Calculated properties

The (1-21) surface of BeSi3B21As3 in P1 was studied in r2SCAN+rVV10 (remark: may be polar), where its surface energy equals 2.81 J m-2.